Simulation summary

r²SCAN gives Ca2N (R-3m) a heat of formation of -0.91 eV/atom.